* O dangling bond on a single Si near the SiO₂/Si(001) interface (model 2), 3.4 Å into the amorphous SiO2 from interface 2, total charge 0, reaction: O-H + H′2 → O-H′ + HH′: RPBE + transition-state theory with a kT/h prefactor (remark: one path at one site in one model; the same calculation in HSE06 missed its lab check) log₁₀ of the forward reaction rate (s⁻¹) including zero-point energy at 125 °C -16.9, log₁₀ of the forward reaction rate (s⁻¹) including zero-point energy at 400 °C -4.5, log10 of the ZPE-corrected reverse rate constant in s⁻¹ at 125 °C -17.4, log10 of the ZPE-corrected reverse rate constant in s⁻¹ at 400 °C -4.8
* the reaction CH2NCHC(CH2)O* → CH2C(O)CHNCH* + H* on Cu(111): harmonic transition-state theory on rev-vdW-DF2 (remark: this method missed its lab check on barriers) decadic logarithm of the forward rate coefficient in s⁻¹ at 200 °C 0.8, decadic logarithm of the forward rate coefficient in s⁻¹ at 300 °C 3.1, decadic logarithm of the forward rate coefficient in s⁻¹ at 400 °C 4.6, log10 of the backward rate constant in site⁻¹ s⁻¹ at 300 °C and unit coverages 8.2
* cubic LiAl (space group Fd-3m): RPBE (remark: not checked against measurements) Schottky defect formation energy per formula unit, non-interacting defects 0.28 eV, antisite defect pair formation energy in the dilute limit, without binding energy 0.74 eV, EFP(Li) for a non-interacting vacancy and interstitial 1.83 eV, EFP(Al) for a non-interacting vacancy and interstitial 2.98 eV
* cubic OsAl (space group Pm-3m), randomly distributed Al_Os substitutional defects, c = 6.1/100 per lattice site, or 12% relative to Os sites only, static ions, directional average: PBEsol + Kubo-Greenwood (remark: not checked against measurements; spin-orbit coupling, which is left out, would probably raise it) residual (zero-temperature) resistivity 61.3 μΩ-cm, residual electrical resistivity normalized by defect concentration 10 μΩ cm per % of sites